{"compound": "tetragonal Ba₂Fe₂OSe₂F₂", "space_group": "I4/mmm", "method": "r²SCAN", "principal EFG component Vzz at the O site [×10²¹ V/m²]": -5.16, "quadrupole asymmetry parameter for oxygen": 0.06, "unsigned quadrupole coupling constant (QCC) of O [MHz]": 3.19, "maximum oxygen nuclear quadrupole resonance (NQR) frequency [MHz]": 0.957, "principal EFG component Vzz at the Se site [×10²¹ V/m²]": -3.57, "quadrupole asymmetry parameter for selenium": 0.00}
{"compound": "orthorhombic TaPd₆Au₅", "space_group": "Cmmm", "method": "r²SCAN", "principal EFG component Vzz at the Ta site [×10²¹ V/m²]": 3.24, "quadrupole asymmetry parameter for tantalum": 0.82, "unsigned quadrupole coupling constant (QCC) of Ta [MHz]": 248, "maximum tantalum nuclear quadrupole resonance (NQR) frequency [MHz]": 49.3}
{"compound": "orthorhombic Na₂BeSe₂", "space_group": "Ibam", "method": "r²SCAN", "principal EFG component Vzz at the Na site [×10²¹ V/m²]": -0.54, "quadrupole asymmetry parameter for sodium": 0.56, "unsigned quadrupole coupling constant (QCC) of Na [MHz]": 1.35, "maximum sodium nuclear quadrupole resonance (NQR) frequency [MHz]": 0.708, "principal EFG component Vzz at the Be site [×10²¹ V/m²]": -0.015, "quadrupole asymmetry parameter for beryllium": 0.74}
{"compound": "tetragonal Ni₉AlSb₂", "space_group": "P4/mmm", "method": "r²SCAN", "principal EFG component Vzz at the Al site [×10²¹ V/m²]": -0.09, "quadrupole asymmetry parameter for aluminum": 0.00, "unsigned quadrupole coupling constant (QCC) of Al [MHz]": 0.329, "maximum aluminum nuclear quadrupole resonance (NQR) frequency [MHz]": 0.099, "principal EFG component Vzz at the Sb site [×10²¹ V/m²]": 2.40, "quadrupole asymmetry parameter for antimony": 0.00}
{"compound": "orthorhombic BaCe₂ZnP₄", "space_group": "Cmcm", "method": "r²SCAN+rVV10", "principal EFG component Vzz at the Ba site [×10²¹ V/m²]": -1.20, "quadrupole asymmetry parameter for barium": 0.50, "unsigned quadrupole coupling constant (QCC) of Ba [MHz]": 6.86, "maximum barium nuclear quadrupole resonance (NQR) frequency [MHz]": 3.57, "principal EFG component Vzz at the Zn site [×10²¹ V/m²]": 1.66, "quadrupole asymmetry parameter for zinc": 0.31}
{"compound": "orthorhombic Y₃NiZn₃", "space_group": "Imm2", "method": "r²SCAN", "principal EFG component Vzz at the Ni site [×10²¹ V/m²]": 5.46, "quadrupole asymmetry parameter for nickel": 0.50, "unsigned quadrupole coupling constant (QCC) of Ni [MHz]": 21.4, "maximum nickel nuclear quadrupole resonance (NQR) frequency [MHz]": 11.1}
{"compound": "tetragonal Fe₃Rh₂Pt", "space_group": "P4/mmm", "method": "r²SCAN", "principal EFG component Vzz at the Rh site [×10²¹ V/m²]": 3.70, "quadrupole asymmetry parameter for rhodium": 0.00}
{"compound": "orthorhombic MnCo₃Zn", "space_group": "Cmcm", "method": "r²SCAN", "principal EFG component Vzz at the Mn site [×10²¹ V/m²]": -0.98, "quadrupole asymmetry parameter for manganese": 0.21, "unsigned quadrupole coupling constant (QCC) of Mn [MHz]": 7.79, "maximum manganese nuclear quadrupole resonance (NQR) frequency [MHz]": 2.32, "principal EFG component Vzz at the Zn site [×10²¹ V/m²]": -0.20, "quadrupole asymmetry parameter for zinc": 0.03}
{"compound": "monoclinic Mg₅In₂Sn₂", "space_group": "C2/m", "method": "r²SCAN", "principal EFG component Vzz at the In site [×10²¹ V/m²]": -6.85, "quadrupole asymmetry parameter for indium": 0.58, "unsigned quadrupole coupling constant (QCC) of In [MHz]": 128, "maximum indium nuclear quadrupole resonance (NQR) frequency [MHz]": 20.7, "principal EFG component Vzz at the Sn site [×10²¹ V/m²]": -5.06, "quadrupole asymmetry parameter for tin": 0.66}
{"compound": "tetragonal Pu₂Rh₂In", "space_group": "P4/mbm", "method": "r²SCAN", "principal EFG component Vzz at the Rh site [×10²¹ V/m²]": 9.30, "quadrupole asymmetry parameter for rhodium": 0.76, "principal EFG component Vzz at the In site [×10²¹ V/m²]": 8.43, "quadrupole asymmetry parameter for indium": 0.11, "unsigned quadrupole coupling constant (QCC) of In [MHz]": 157, "maximum indium nuclear quadrupole resonance (NQR) frequency [MHz]": 26.2}
{"compound": "CoPd2Se2", "space_group": "Ibam", "method": "r²SCAN", "principal EFG component Vzz at the Co site [×10²¹ V/m²]": 2.59, "quadrupole asymmetry parameter for cobalt": 0.05, "unsigned quadrupole coupling constant (QCC) of Co [MHz]": 26.4, "maximum cobalt nuclear quadrupole resonance (NQR) frequency [MHz]": 5.65, "principal EFG component Vzz at the Se site [×10²¹ V/m²]": -6.27, "quadrupole asymmetry parameter for selenium": 0.07}
{"compound": "Ni3AlB", "space_group": "P63/mmc", "method": "r²SCAN", "principal EFG component Vzz at the Ni site [×10²¹ V/m²]": 2.09, "quadrupole asymmetry parameter for nickel": 0.02, "unsigned quadrupole coupling constant (QCC) of Ni [MHz]": 8.18, "maximum nickel nuclear quadrupole resonance (NQR) frequency [MHz]": 4.09, "principal EFG component Vzz at the Al site [×10²¹ V/m²]": -3.30, "quadrupole asymmetry parameter for aluminum": 0.00}